First-principles data

- Ga dangling bond (backed by three N) with added F near the interface of SiO2 on the polar faces of GaN, 0.6 Å into the GaN from interface 1, the Ga face, (0001), of GaN against SiO2: r2SCAN (remark: one site in one model; the site was built around H, so may be tight; a lower structure may be missing; not checked against measurements) fluorine binding energy (positive when bound, relative to the free atom) for a charge-conserving reaction at q = 0 5.48 eV, binding energy (BE) relative to gas-phase atomic F (EF − E_VBM = 0 in GaN, positive means bound) 3.24 eV, binding energy relative to an isolated F atom with the Fermi level at midgap of GaN (positive = bound) 4.43 eV, energy gain on capture of a neutral F atom from vacuum (Fermi level at the GaN conduction-band minimum, positive if exothermic) 5.48 eV
- an O vacancy with added F near the interface of amorphous HfO2 on amorphous In3GaZn2O8, 2.9 Å into the amorphous In3GaZn2O8 from interface 1: HSE06 (remark: one site in one model; not checked against measurements) fluorine binding energy (positive when bound, relative to the free atom) for a charge-conserving reaction at q = +1 5.33 eV
- aluminum on the gallium site with added fluorine near the interface of a-Al2O3 on a-InGaZnO4, 2.2 Å into the amorphous InGaZnO4 from interface 1: r2SCAN (remark: one site in one model; not checked against measurements) fluorine binding energy (positive when bound, relative to the free atom) for a charge-conserving reaction at q = 0 2.39 eV
- O-deficient site (V_O) with added F close to the a-HfO2/a-InGaZn4O7 interface, 1.0 Å into the amorphous HfO2 from interface 1: HISS (remark: one site in one model; not checked against measurements) fluorine binding energy (positive when bound, relative to the free atom) for a charge-conserving reaction at q = +1 7.24 eV
- O-deficient site (V_O) with added F close to the a-HfO2/a-SiO2 interface, 0.3 Å into the amorphous HfO2 from interface 1: r2SCAN (remark: one site in one model; its depth differs with its charge; not checked against measurements) fluorine binding energy (positive when bound, relative to the free atom) for a charge-conserving reaction at q = +1 7.09 eV
- an O vacancy with added F near the interface of amorphous Al2O3 on bixbyite In2O3(001), 0.1 Å into the amorphous Al2O3 from interface 1: r2SCAN (remark: one site in one model; a nearby site is lower; a lower state of another sort isn't counted; a lower structure may be missing; not checked against measurements) Eb(F) (isolated-atom reference, EF = EV of bixbyite In2O3, positive if bound) 3.68 eV, fluorine binding energy referenced to the isolated atom (Fermi energy at the center of the bixbyite In2O3 bandgap, positive if favorable) 4.51 eV, F removal energy referenced to the free atom at EF = Ev + Eg of bixbyite In2O3 (positive if bound) 5.35 eV
- an O vacancy with added F near the interface of Al2O3 on Si(001), 0.2 Å into the amorphous Al2O3 from interface 1, the upper (001) face of Si against Al2O3: HISS (remark: one site in one model; not checked against measurements) fluorine binding energy (positive when bound, relative to the free atom) for a charge-conserving reaction at q = 0 3.78 eV, fluorine binding energy referenced to the free atom for a Fermi level at the silicon valence band edge (positive when bound) 4.99 eV, BE relative to gas-phase atomic F (EF = (EC + EV)/2 of Si, positive = favorable binding) 4.29 eV, dissociation energy to release a free F atom with the Fermi level at the CBM of Si (positive if bound) 4.47 eV
- O-deficient site (V_O) with added F close to the a-SiO2/a-InGaZnO4 interface, 6.4 Å into the amorphous InGaZnO4 from interface 1: HSE06 (remark: one site in one model; a nearby site is lower; a lower state of another sort isn't counted; a lower structure may be missing; not checked against measurements) F binding energy with EF at the valence band edge of a-InGaZnO4 (free-atom reference, positive = bound) 2.81 eV, E_bind of F (isolated-atom reference, positive = stable against loss of the atom), EF at mid-gap of amorphous InGaZnO4 4.12 eV, F binding energy with EF at the conduction band edge of a-InGaZnO4 (free-atom reference, positive = bound) 5.43 eV